Simulation summary

According to r2SCAN, Mn3YLa2P3O3 in Cmme has a magnetic moment of 0.00 μB per atom.